At the SevenNet-l3i5 (machine-learned potential) level, TiSiO4 (Cmmm) shows a lowest q = 0 optical phonon frequency ν_opt (minus sign if imaginary) of 143.0 cm⁻¹.
At the PET-OMat-S (machine-learned potential) level, a freestanding sheet of TiSSe shows a lowest q = 0 optical phonon frequency ν_opt (minus sign if imaginary) of 74.16 cm⁻¹.
According to PET-OMat-S (machine-learned potential), GaBNP (No. 156) has a lowest q = 0 optical phonon frequency ν_opt (minus sign if imaginary) of 153.8 cm⁻¹.
At the PET-OMat-S+D3(BJ) (machine-learned potential) level, Na₂CdSe₂ (No. 72) shows a lowest q = 0 optical phonon frequency ν_opt (minus sign if imaginary) of 49.85 cm⁻¹.
According to rVV10, a freestanding sheet of GeSb₂S₂Te₂ (strained -0.8% along both in-plane axes) has a lowest q = 0 optical phonon frequency ν_opt (minus sign if imaginary) of 31.97 cm⁻¹.
According to PET-OMAD-S (machine-learned potential), MgCd7Se3Te5 (Cm) has a lowest q = 0 optical phonon frequency ν_opt (minus sign if imaginary) of 26.08 cm⁻¹.
At the PBEsol level, AlInGa₂O₆ (No. 164) shows a lowest q = 0 optical phonon frequency ν_opt (minus sign if imaginary) of 97.11 cm⁻¹.
At the LDA level, wurtzite cadmium sulfide (No. 186) shows a lowest q = 0 optical phonon frequency ν_opt (minus sign if imaginary) of 41.55 cm⁻¹.
According to PET-MAD-S 1.6 (machine-learned potential), ordered Ga₀.₈Al₀.₂Sb (No. 160) has a lowest q = 0 optical phonon frequency ν_opt (minus sign if imaginary) of 32.78 cm⁻¹.
At the Stillinger-Weber (force field) level, HgZnTe2 (P-4m2) (+1.5% biaxial strain in the (110) plane) shows a lowest q = 0 optical phonon frequency ν_opt (minus sign if imaginary) of 63.38 cm⁻¹.
According to PBE, WNi2 (I4/mmm) has a lowest q = 0 optical phonon frequency ν_opt (minus sign if imaginary) of 135.4 cm⁻¹.
At the MACE-MPA-0 (machine-learned potential) level, CdMn₂SnO₆ (No. 146) shows a lowest q = 0 optical phonon frequency ν_opt (minus sign if imaginary) of 77.67 cm⁻¹.